{"formula": "gold", "sg": "Fm-3m, no. 225", "case": "Nb solute–vacancy exchange jump into a neighboring Au site, hop length 2.92 Å, hop vector (0, 0.5, 0.5) in units of the lattice vectors a, b, c", "xc": "r2SCAN + a wind-force scattering model", "remark": "this method missed its lab check; not relaxed in its magnetic state; may depend on the cell's size", "wind effective charge–resistivity product K for current along the hop direction (negative if the atom is pushed with the electrons) [μΩ-cm]": -647}
{"formula": "W5Si3", "sg": "I4/mcm", "case": "jump of one host W atom into a neighboring W vacancy, 3.02 Å jump with fractional vector 0.08, 0.28, -0.25, from the 16k W site to the 4b W site", "xc": "RPBE + a wind-force scattering model", "remark": "the same calculation in r2SCAN missed its lab check; its sign is often wrong in transition metals", "wind effective charge–resistivity product K for current along the hop direction (negative if the atom is pushed with the electrons) [μΩ-cm]": -104}
{"formula": "Nb", "sg": "Im-3m", "case": "jump of one solute Pt atom into a neighboring Nb vacancy, 2.86 Å jump with fractional vector 0.5, 0.5, 0.5", "xc": "PBEsol + a wind-force scattering model", "remark": "the same calculation in r2SCAN missed its lab check; its sign is often wrong in transition metals", "wind effective charge–resistivity product K for current along the hop direction (negative if the atom is pushed with the electrons) [μΩ-cm]": 48}
{"formula": "Ru2 Si1", "sg": "Pnma, no. 62", "case": "single Ru self-diffusion hop by the vacancy mechanism, migration path of length 2.69 Å and fractional vector [-0.5, 0, -0.08] within one Ru sublattice, Wyckoff position 4c, closest neighbor Si at 2.45 Å", "xc": "r2SCAN + a wind-force scattering model", "remark": "this method missed its lab check; its sign is often wrong in transition metals", "wind effective charge–resistivity product K for current along the hop direction (negative if the atom is pushed with the electrons) [μΩ-cm]": 386}
{"formula": "Mo", "sg": "Im-3m", "case": "jump of one solute Cr atom into a neighboring Mo vacancy, 2.73 Å jump with fractional vector 0.5, 0.5, 0.5", "xc": "RPBE + a wind-force scattering model", "remark": "the same calculation in r2SCAN missed its lab check; the functionals differ widely; its sign is often wrong in transition metals", "wind effective charge–resistivity product K for current along the hop direction (negative if the atom is pushed with the electrons) [μΩ-cm]": -100}
{"formula": "Cu", "sg": "Fm-3m", "case": "jump of one solute Re atom into a neighboring Cu vacancy, 2.53 Å jump with fractional vector 0, 0.5, 0.5", "xc": "PBEsol + a wind-force scattering model", "remark": "the same calculation in r2SCAN missed its lab check; not relaxed in its magnetic state", "wind effective charge–resistivity product K for current along the hop direction (negative if the atom is pushed with the electrons) [μΩ-cm]": -1065}
{"formula": "nickel monosilicide", "sg": "Pnma, no. 62", "case": "single Ni self-diffusion hop by the vacancy mechanism, hop length 2.64 Å, hop vector (-0.5, 0, 0.12) in units of the lattice vectors a, b, c", "xc": "r2SCAN + a wind-force scattering model", "remark": "this method missed its lab check; its sign is often wrong in transition metals", "wind effective charge–resistivity product K for current along the hop direction (negative if the atom is pushed with the electrons) [μΩ-cm]": -191, "electron-wind parameter K (Z*_w ρ) for I ∥ a, counted negative when the wind drives the atom along the electron flow [μΩ-cm]": -157}
{"formula": "Al3 Ni2", "sg": "P-3m1, no. 164", "case": "single Al self-diffusion hop by the vacancy mechanism, diffusion step of 2.73 Å between crystallographically equivalent Al sites, Wyckoff position 2d, displacement 0.33, 0.67, -0.3 in lattice coordinates", "xc": "PBEsol + a wind-force scattering model", "remark": "the same calculation in r2SCAN missed its lab check; its sign is often wrong in transition metals", "wind effective charge–resistivity product K for current along the hop direction (negative if the atom is pushed with the electrons) [μΩ-cm]": -129}
{"formula": "pentamolybdenum trisilicide", "sg": "I4/mcm, no. 140", "case": "single Mo self-diffusion hop by the vacancy mechanism, Mo(16k) → equivalent Mo site, jump distance 2.72 Å, fractional displacement (0.2, -0.2, 0)", "xc": "LAK + a wind-force scattering model", "remark": "the same calculation in r2SCAN missed its lab check; the calculated sign isn't robust; its sign is often wrong in transition metals", "wind effective charge–resistivity product K for current along the hop direction (negative if the atom is pushed with the electrons) [μΩ-cm]": 48}
{"formula": "niobium trialuminide", "sg": "I4/mmm, no. 139", "case": "single Nb self-diffusion hop by the vacancy mechanism, D0_22, d = 3.83 Å, Δ(x, y, z) = (-1, 0, 0) in fractional coordinates", "xc": "PBEsol + a wind-force scattering model", "remark": "the same calculation in r2SCAN missed its lab check; the scattering model may not suit this case; may be far off, as the crystal has few carriers; another atom leaves its site on the way; its sign is often wrong in transition metals", "wind effective charge–resistivity product K for current along the hop direction (negative if the atom is pushed with the electrons) [μΩ-cm]": -225}
{"formula": "tantalum metal", "sg": "Im-3m, no. 229", "case": "Si solute–vacancy exchange jump into a neighboring Ta site, hop length 2.86 Å, hop vector (0.5, 0.5, 0.5) in units of the lattice vectors a, b, c", "xc": "LAK + a wind-force scattering model", "remark": "the same calculation in r2SCAN missed its lab check; its sign is often wrong in transition metals", "wind effective charge–resistivity product K for current along the hop direction (negative if the atom is pushed with the electrons) [μΩ-cm]": 94}
{"formula": "iridium monosilicide", "sg": "Pnma, no. 62", "case": "single Si self-diffusion hop by the vacancy mechanism, hop length 3.61 Å, hop vector (0.14, -0.5, -0.5) in units of the lattice vectors a, b, c", "xc": "PBEsol + a wind-force scattering model", "remark": "the same calculation in r2SCAN missed its lab check; the crystal distorts easily, so it may depend on the cell; may depend on the cell's size; its sign is often wrong in transition metals", "wind effective charge–resistivity product K for current along the hop direction (negative if the atom is pushed with the electrons) [μΩ-cm]": 246}
{"formula": "ruthenium metal", "sg": "P63/mmc, no. 194", "case": "Ta solute–vacancy exchange jump into a neighboring Ru site, hop length 2.7 Å, hop vector (1, 1, 0) in units of the lattice vectors a, b, c", "xc": "LAK + a wind-force scattering model", "remark": "the same calculation in r2SCAN missed its lab check; its sign is often wrong in transition metals", "wind effective charge–resistivity product K for current along the hop direction (negative if the atom is pushed with the electrons) [μΩ-cm]": 113}
{"formula": "Rh2 Si1", "sg": "Pnma, no. 62", "case": "single Si self-diffusion hop by the vacancy mechanism, hop length 3.5 Å, hop vector (0.45, -0.5, 0.21) in units of the lattice vectors a, b, c", "xc": "r2SCAN + a wind-force scattering model", "remark": "this method missed its lab check; its sign is often wrong in transition metals", "wind effective charge–resistivity product K for current along the hop direction (negative if the atom is pushed with the electrons) [μΩ-cm]": 100, "electron-wind parameter K (Z*_w ρ) for I ∥ a, counted negative when the wind drives the atom along the electron flow [μΩ-cm]": 107, "electron-wind force coefficient K, Z_wind × ρ, b-axis current (minus sign means driven along the electron flow) [μΩ-cm]": 149, "wind-force parameter K = Z*_w ρ for c-axis current (negative when the electron wind pushes the atom along the electron flow) [μΩ-cm]": 9}
{"formula": "Ir", "sg": "Fm-3m", "case": "jump of one solute Si atom into a neighboring Ir vacancy, 2.72 Å jump with fractional vector 0, 0.5, 0.5", "xc": "LAK + a wind-force scattering model", "remark": "the same calculation in r2SCAN missed its lab check; its sign is often wrong in transition metals", "wind effective charge–resistivity product K for current along the hop direction (negative if the atom is pushed with the electrons) [μΩ-cm]": 51}
{"formula": "TiSi", "sg": "Pnma", "case": "jump of one host Ti atom into a neighboring Ti vacancy, 3.19 Å jump with fractional vector -0.35, 0.5, 0.26", "xc": "PBEsol + a wind-force scattering model", "remark": "the same calculation in r2SCAN missed its lab check; may be far off, as the crystal has few carriers; its sign is often wrong in transition metals", "wind effective charge–resistivity product K for current along the hop direction (negative if the atom is pushed with the electrons) [μΩ-cm]": -93}
{"formula": "tungsten", "sg": "Im-3m, no. 229", "case": "Zr solute–vacancy exchange jump into a neighboring W site, hop length 2.74 Å, hop vector (0.5, 0.5, 0.5) in units of the lattice vectors a, b, c", "xc": "PBEsol + a wind-force scattering model", "remark": "the same calculation in r2SCAN missed its lab check; its sign is often wrong in transition metals", "wind effective charge–resistivity product K for current along the hop direction (negative if the atom is pushed with the electrons) [μΩ-cm]": 58}
{"formula": "Al6Re", "sg": "Cmcm", "case": "jump of one host Al atom into a neighboring Al vacancy, 2.69 Å jump with fractional vector 0, 0, 0.3, from the 8f Al site to an equivalent one", "xc": "PBEsol + a wind-force scattering model", "remark": "the same calculation in r2SCAN missed its lab check; the calculated sign isn't robust; its sign is often wrong in transition metals", "wind effective charge–resistivity product K for current along the hop direction (negative if the atom is pushed with the electrons) [μΩ-cm]": 13}
{"formula": "Al1 Cu3", "sg": "Pmmn, no. 59", "case": "single Al self-diffusion hop by the vacancy mechanism, migration vector (-0.5, -0.5, -0.33) in lattice coordinates, length 3.63 Å, a < b setting", "xc": "LAK + a wind-force scattering model", "remark": "the same calculation in r2SCAN missed its lab check", "wind effective charge–resistivity product K for current along the hop direction (negative if the atom is pushed with the electrons) [μΩ-cm]": -102}
{"formula": "PdSi", "sg": "Pnma", "case": "jump of one host Pd atom into a neighboring Pd vacancy, 2.91 Å jump with fractional vector -0.01, -0.5, -0.38", "xc": "PBEsol + a wind-force scattering model", "remark": "the same calculation in r2SCAN missed its lab check; its sign is often wrong in transition metals", "wind effective charge–resistivity product K for current along the hop direction (negative if the atom is pushed with the electrons) [μΩ-cm]": -257}
{"formula": "CoSi", "sg": "P213", "case": "jump of one host Si atom into a neighboring Si vacancy, 2.71 Å jump with fractional vector -0.19, 0.31, 0.5", "xc": "RPBE + a wind-force scattering model", "remark": "the same calculation in r2SCAN missed its lab check; the scattering model may not suit this case; may be far off, as the crystal has few carriers; not relaxed in its magnetic state; its sign is often wrong in transition metals", "wind effective charge–resistivity product K for current along the hop direction (negative if the atom is pushed with the electrons) [μΩ-cm]": 48}
{"formula": "Al3 Zr4", "sg": "P6/mmm, no. 191", "case": "single Zr self-diffusion hop by the vacancy mechanism, migration path within the Zr 2e sublattice, length 2.58 Å, fractional vector [0, 0, 0.48]", "xc": "r2SCAN + a wind-force scattering model", "remark": "this method missed its lab check; the scattering model may not suit this case; rough, as the atom's moment jumps along the path; rough, as its electronic state may switch along the path; not relaxed in its magnetic state; its sign is often wrong in transition metals", "wind effective charge–resistivity product K for current along the hop direction (negative if the atom is pushed with the electrons) [μΩ-cm]": 251}
{"formula": "trimolybdenum silicide", "sg": "Pm-3n, no. 223", "case": "single Mo self-diffusion hop by the vacancy mechanism, hop length 2.44 Å, hop vector (0, 0, 0.5) in units of the lattice vectors a, b, c", "xc": "RPBE + a wind-force scattering model", "remark": "the same calculation in r2SCAN missed its lab check; the calculated sign isn't robust; its sign is often wrong in transition metals", "wind effective charge–resistivity product K for current along the hop direction (negative if the atom is pushed with the electrons) [μΩ-cm]": 36}
{"formula": "titanium trialuminide", "sg": "I4/mmm, no. 139", "case": "single Al self-diffusion hop by the vacancy mechanism, D0_22 phase, 2.87 Å hop of Al from Wyckoff position 2b to Wyckoff position 4d, jump vector (0, -0.5, -0.25) in fractional coordinates", "xc": "PBEsol + a wind-force scattering model", "remark": "the same calculation in r2SCAN missed its lab check; the scattering model may not suit this case; its sign is often wrong in transition metals", "wind effective charge–resistivity product K for current along the hop direction (negative if the atom is pushed with the electrons) [μΩ-cm]": -254}
{"formula": "aluminum", "sg": "Fm-3m, no. 225", "case": "Ir solute–vacancy exchange jump into a neighboring Al site, hop length 2.83 Å, hop vector (0, 0.5, 0.5) in units of the lattice vectors a, b, c", "xc": "r2SCAN + a wind-force scattering model", "remark": "this method missed its lab check", "wind effective charge–resistivity product K for current along the hop direction (negative if the atom is pushed with the electrons) [μΩ-cm]": -650}
{"formula": "zirconium monosilicide", "sg": "Cmcm, no. 63", "case": "single Si self-diffusion hop by the vacancy mechanism, hop length 2.44 Å, hop vector (0, -0.16, -0.5) in units of the lattice vectors a, b, c", "xc": "PBEsol + a wind-force scattering model", "remark": "the same calculation in r2SCAN missed its lab check; its sign is often wrong in transition metals", "wind effective charge–resistivity product K for current along the hop direction (negative if the atom is pushed with the electrons) [μΩ-cm]": -94}
{"formula": "Ni5Al3", "sg": "Cmmm", "case": "jump of one host Al atom into a neighboring Al vacancy, 2.78 Å jump with fractional vector 0, -0.28, 0.5, from the 2b Al site to the 4j Al site, with the a axis shorter than b", "xc": "PBEsol + a wind-force scattering model", "remark": "the same calculation in r2SCAN missed its lab check; the calculated sign isn't robust; its sign is often wrong in transition metals", "wind effective charge–resistivity product K for current along the hop direction (negative if the atom is pushed with the electrons) [μΩ-cm]": 25}
{"formula": "ScSi", "sg": "Cmcm", "case": "jump of one host Sc atom into a neighboring Sc vacancy, 3.31 Å jump with fractional vector 0, 0.28, -0.5", "xc": "LAK + a wind-force scattering model", "remark": "the same calculation in r2SCAN missed its lab check; its sign is often wrong in transition metals", "wind effective charge–resistivity product K for current along the hop direction (negative if the atom is pushed with the electrons) [μΩ-cm]": -119}
{"formula": "rhodium metal", "sg": "Fm-3m, no. 225", "case": "Co solute–vacancy exchange jump into a neighboring Rh site, hop length 2.69 Å, hop vector (0, 0.5, 0.5) in units of the lattice vectors a, b, c", "xc": "r2SCAN + a wind-force scattering model", "remark": "this method missed its lab check; rough, as its electronic state may switch along the path; two electronic states nearly tie, and the other would give another value; its sign is often wrong in transition metals", "wind effective charge–resistivity product K for current along the hop direction (negative if the atom is pushed with the electrons) [μΩ-cm]": 64}
{"formula": "calcium monosilicide", "sg": "Cmcm, no. 63", "case": "single Ca self-diffusion hop by the vacancy mechanism, hop length 3.9 Å, hop vector (0, 0, -1) in units of the lattice vectors a, b, c", "xc": "r2SCAN + a wind-force scattering model", "remark": "this method missed its lab check; the calculated sign isn't robust", "wind effective charge–resistivity product K for current along the hop direction (negative if the atom is pushed with the electrons) [μΩ-cm]": -29}
{"formula": "lutetium monosilicide", "sg": "Cmcm, no. 63", "case": "single Si self-diffusion hop by the vacancy mechanism, hop length 2.47 Å, hop vector (0, 0.16, -0.5) in units of the lattice vectors a, b, c", "xc": "LAK + a wind-force scattering model", "remark": "the same calculation in r2SCAN missed its lab check; its sign is often wrong in transition metals", "wind effective charge–resistivity product K for current along the hop direction (negative if the atom is pushed with the electrons) [μΩ-cm]": 86}
{"formula": "zirconium disilicide", "sg": "Cmcm, no. 63", "case": "single Si self-diffusion hop by the vacancy mechanism, 2.39 Å hop between symmetry-equivalent Si sites (Wyckoff 4c, shortest bond Si–Si 2.39 Å), jump vector (0, -0.1, -0.5) in fractional coordinates", "xc": "LAK + a wind-force scattering model", "remark": "the same calculation in r2SCAN missed its lab check; the calculated sign isn't robust; its sign is often wrong in transition metals", "wind effective charge–resistivity product K for current along the hop direction (negative if the atom is pushed with the electrons) [μΩ-cm]": -14}